crystal; system; functional; remark; result
a free-standing (111) film of 5 cation layers cut from polar orthorhombic (Pca21) HfO2; polar axis c, with 1 × (NH2⁻ added on the positive face and H⁺ added on the negative face) per 45 Å² cell; r²SCAN+rVV10; "the same calculation in HSE06 missed its lab check; sensitive to the arrangement of H; the k-mesh can miss a band edge"; "ionisation energy (from the bulk band edge, polarization's positive face) 6.67 eV; ionisation energy (from the bulk band edge, polarization's negative face) 6.52 eV"
free-standing (001) slab of polar orthorhombic (Pca21) ZrO2 with 12 cation layers; c as the polar axis, uptake of 2 H2O per surface plus transfer of 1 H⁺ from the positive to the negative surface, cell area 27 Å²; r²SCAN+rVV10; "not checked against measurements; sensitive to the arrangement of H; the k-mesh can miss a band edge"; "ionisation energy (polarization's positive face) 6.05 eV; ionisation energy (polarization's negative face) 5.11 eV; electron affinity (polarization's positive face) 2.14 eV; electron affinity (polarization's negative face) 1.20 eV; computed band gap (counting any surface states) 3.9 eV"
free-standing (100) slab of polar orthorhombic (Pca21) Hf0.5Zr0.5O2 with 2 cation layers; polarization along c, alternating Hf and Zr planes, 2 O per 26 Å² cell on each surface replaced by 2 F each; one-shot HSE06 on r²SCAN+rVV10 orbitals and geometries; "this method missed its lab check; the k-mesh can miss a band edge"; "ionisation energy (from the bulk band edge, polarization's positive face) 10.43 eV; ionisation energy (from the bulk band edge, polarization's negative face) 10.36 eV"